Computed values

Calculations on the reaction O-H* + MoO2Cl2 → O-MoO2Cl* + HCl at a full inhibitor layer of butanethiol (bound by BuSH + OH* → C4H9S* + H2O; 3.8 per nm²), less one molecule per cell, on hydroxyl-covered (-111) face of monoclinic-phase HfO2 with 2.3 singly coordinated and 2.3 bridging OH species per nm² (1.31 nm² cell) with r2SCAN+rVV10 (remark: not checked against measurements; from a constrained structure, not a true saddle) yield an ETS relative to the separated reactants of -0.91 eV, a reaction barrier from the adsorbed state of 1.09 eV and an inhibitor-induced shift in transition-state energy (inhibited minus uninhibited surface, each at its best site) of 1.10 eV.

Calculations on the reaction [C2H5S]* + Ru(EtCp)2 → EtCp* + [C2H5S]Ru(EtCp) (Ru(EtCp)2 = bis(ethylcyclopentadienyl)ruthenium) at a full inhibitor layer of ethanethiol (bound by EtSH → C2H5S* + ½ H2; 5.0 per nm²) on clean TiN(100) (1.78 nm² cell) with r2SCAN+rVV10 (remark: not checked against measurements; other bonds change too) yield a ΔE_rxn (separated reactants → separated products) of 3.80 eV.